First-principles data

Formula & Space group & Theory & Formation energy per atom [eV/atom] \\
\hline
LiLa$_2$TaS$_4$O$_2$ & P1 & MACE-MPA-0 (machine-learned potential) & -2.19 \\